Q: What does r²SCAN+rVV10 give for a C atom (bonded to O and Co, and to Ir of the surface; one of 3 alike) of intact adsorbed Co(CO)3(NO) on uncovered (111) face of iridium (surface concentration Γ = 0.98 nm⁻²) (remark: at best metastable, as a reacted form is lower)?
A: The bond length C-O is 1.17 Å, the bond length C-Co is 2.05 Å, the bond length C-Ir (to the surface) is 1.91 Å and the height above the adsorbate-free surface's top heavy atom is 2.1 Å.

Task: estimate the HSE06 on r²SCAN geometries result for an H on metal at interstitial H (charge -1) in amorphous In-Zn oxide (In:Zn = 1:3) (remark: such values missed their lab check, which had only other elements; a learned potential made the glass; some sites may ionize in a larger cell; some sites aren't minima in HSE06; some sites include a lasting rearrangement of the glass; most sites probably have a lower form).
Answer: size of the quadrupole coupling C_Q of ²H (mean over the 15 sites where it's bonded to 2 Zn) 0.057 MHz and size of the quadrupole coupling C_Q of ²H (mean over the 3 sites where it's bonded to 3 Zn) 0.061 MHz

Task: estimate the r²SCAN ΔSCF on r²SCAN+rVV10 geometries result for an O atom (in C2H7O3Ti; bonded to H and Ti; accepting an H bond from O, donating an H bond to O) of the adsorbed product of the step O-Ti(OMe)3* + H2O → O-Ti(OH)(OMe)2* + MeOH (earlier: Ti(OMe)4 monomer binds at O-H and loses OMe as MeOH) on hydroxylated anatase TiO2(001), with 4.7 terminal OH per nm² (coverage 0.78 per nm²) (remark: not checked against measurements; the real surface's full reconstruction is left out; the product may have lower forms).
Answer: core-level O 1s binding-energy shift (relative to O bonded to 2 H in gaseous H2O) -3.18 eV, initial-state part of the O 1s shift (relative to O bonded to 2 H in gaseous H2O) 0.43 eV and final-state (screening) part of the O 1s shift (relative to O bonded to 2 H in gaseous H2O) -3.61 eV

Q: What does HSE06 give for bismuth replacing aluminum in AlGaSb2 [P-4m2] (ordered alloy, elemental reference states for all atomic chemical potentials) (remark: not checked against measurements)?
A: The formation energy with Fermi level in mid gap is 2.02 eV, the most stable charge with Fermi level in mid gap is 1 e, the formation energy with Fermi level at valence band top (charge +2) is 1.30 eV, the formation energy with Fermi level at valence band top (charge +1) is 1.48 eV and the formation energy with Fermi level at valence band top (charge 0) is 2.06 eV.

Task: estimate the r²SCAN+rVV10 result for the band of the wag of NH2 bonded to N (one mode per cell) at the reacting site after the step N-MoF5* + N2H4 → N-MoF4(NHNH2)* + HF (earlier: MoF6 binds at N-H and loses F as HF; one surface proton had also moved) on β-Si3N4(0001) with surface densities of 6.0 nm⁻² for NH2 and 6.0 nm⁻² for NH (cell covering 1.5 square nanometres) (remark: not checked against measurements; the product may have lower forms).
Answer: infrared intensity (per cell, field normal to the surface) 240 km/mol

Q: What does r²SCAN ΔSCF on r²SCAN+rVV10 geometries give for a C atom (bonded to H and 2 C; one of 5 alike) of intact adsorbed SiPh(OMe)3 on dried a-SiO2 slab with a free OH coverage of 1.4 nm⁻² and strained Si exposed at the surface (surface concentration Γ = 0.69 nm⁻²) (remark: its lab check passed, but had no case like this; one small patch, and a learned potential made the glass; the surface is metastable, as it has a lower form; at best metastable, as a reacted form is lower)?
A: The core-level C 1s binding energy (from the vacuum level of the adsorbate-free surface, calibrated to one measured line) is 290.88 eV.

Q: What does RPBE//rev-vdW-DF2 give for the elementary step H2O* → OH* + H* over Ru(10-15) in the presence of 1.8 adsorbed PhEt molecules per nm² (1.69 nm² cell, PhEt: ethylbenzene) (remark: any barrier to entering the layer is left out)?
A: The energy of the transition state relative to the gas-phase reactant is 0.41 eV.

Task: estimate the HSE06 result for gallium replacing aluminum neighboring calcium replacing aluminum in wurtzite aluminum nitride (charge +1, spin 1, about C1 symmetry, nucleus: Ca with 5 N at 2.16 to 2.86 Å, part of the defect, 2.22 Å from the atom with the most spin) (remark: the isotropic part lacks core polarization).
Answer: principal ⁴³Ca hyperfine value (smallest in size) -15.2 MHz, principal ⁴³Ca hyperfine value (middle in size) -23.0 MHz and principal ⁴³Ca hyperfine value (largest in size) -28.1 MHz

Q: What does r²SCAN + Landauer transport give for W substituting for Si at the (011) twin boundary in MnP-type NiSi (3.01 solute atoms per nm²) (remark: this method missed its lab check on pure metals' clean boundaries; the solute changed the boundary's structure; may not be converged)?
A: The specific resistance added to the clean boundary's is 1.15 fΩ m², the specific resistance is 2.99 fΩ m², the mean electron reflection probability is 62.8 % and the Landauer conductance per area is 0.2098 ×10¹⁵ S/m².

Q: What does HSE06 ΔSCF on r²SCAN+rVV10 geometries give for a Zr atom (in C9H17N2Zr; bonded to 2 N and 5 C, and to 3 O of the surface) of the adsorbed product of the step O-H* + ZrCp(NMe2)3 → O-Zr(C5H5)(NMe2)2* + HNMe2 on surface-hydroxylated m-ZrO2(001) (7.5 OH_br/nm²) (surface concentration Γ = 0.93 nm⁻²) (remark: not checked against measurements; the product may have lower forms; less sure for a transition metal in a compound)?
A: The core-level Zr 3d5/2 binding-energy shift (relative to Zr bonded to 3 N and 5 C in gaseous ZrCp(NMe2)3) is 0.61 eV.

Q: What does ωB97M-V//ωB97X-D3(BJ) give for the gas-phase ion-pair formation e⁻ + La(OH)(OEt)2 → La(OEt)2⁺ + OH⁻ + e⁻ (remark: not checked against measurements)?
A: The thermochemical threshold energy at 0 K is 8.19 eV.

Task: estimate the r2SCAN result for lutetium replacing hafnium neighboring aluminum replacing hafnium in monoclinic hafnium oxide (charge -2, atom: Al with 6 O at 1.86 to 2.11 Å, part of the defect).
Answer: Bader charge of Al (ground state) 2.53 e